At the HLE17 level, the (100) surface of Hg3SSe2 (space group Cmc21) (12.8 Å film) shows a conduction band minimum below the vacuum level of 5.94 eV.
According to r2SCAN, orthorhombic Ta₄Ru₃RhGa₂Al₂ (space group Imm2) has a density of states within about 0.4 eV of the Fermi energy of 0.461 states/eV per atom, a shear modulus (VRH average) of 66.69 GPa, a VRH Young's modulus of 181.5 GPa, a VRH Poisson's ratio of 0.361, a longitudinal wave speed c_L in a polycrystal of 5.030 km s⁻¹ and a polycrystalline shear wave velocity of 2.347 km s⁻¹.
At the r2SCAN level, S_Se in a sheet of titanium diselenide (1 in 24) shows an a-axis lattice constant of 3.549 Å, a separation of the outermost nuclei along the surface normal of 3.072 Å, an average distance from the dopant site to its 3 nearest neighbors of 2.417 Å and a relative change in area per atom of -0.326 %.
At the PBEsol level, a rhombohedral RhPt₂Al₄(0001) slab (space group R3̄m) (13.7 Å film) shows a specific surface energy of 1.55 J m⁻².